crystal  case  theory  adsorption energy ΔE_ads of F at the random-phase approximation (RPA) level [eV]
δ-Ni3Sb(001) surface  sites: 1  RPA, on RPBE's structures  0.43